A surface Ge atom (bonded to 4 Ge; 2.0 Å below the surface's top heavy atom; one of 12 alike) of Ge(110), with one H on each top Ge atom was studied in r²SCAN+rVV10, where its shortest Ge–Ge bond equals 2.43 Å and its max. Ge-Ge bond distance equals 2.45 Å.